Calculated properties

- decomposition of surface-bound cyclo[C(C(CH2)(CH3))CHCHC(CH3)CHCH] to adsorbed cyclo[C(C(CH)(CH3))CHCHC(CH3)CHCH] and adsorbed H over Ru(0001): r2SCAN+rVV10//rev-vdW-DF2 (remark: the same calculation in rev-vdW-DF2 missed its lab check) activation barrier from the adsorbed reactant 0.46 eV, energy of the transition state relative to the gas-phase reactant -4.11 eV
- CH3CH(CH3)NC(CH3)NC(CH3)CH3(a) → CH3CH(CH3)NC(CH3)NC(CH2)CH3(a) + H(a) on NiAl(110)-Al/Ni: r2SCAN+rVV10//rev-vdW-DF2 (remark: the same calculation in rev-vdW-DF2 missed its lab check) activation barrier from the adsorbed reactant 0.70 eV, energy of the transition state relative to the gas-phase reactant -1.24 eV
- AlClF(a) → AlF(a) + Cl(a) on CoAl(110)-Al/Co: rev-vdW-DF2 (remark: this method missed its lab check) activation barrier from the adsorbed reactant 0.17 eV
- the reaction Ti(cyclo[CCHCHCHCH])(N(CH3)2)3* → Ti(N(CH3)2)3* + cyclo[CCHCHCHCH]* on Si-terminated C54-TiSi2(111): optB88-vdW//rev-vdW-DF2 (remark: the same calculation in rev-vdW-DF2 missed its lab check; the surface itself rearranges; DFT didn't follow the whole path) activation barrier from the adsorbed reactant 0.77 eV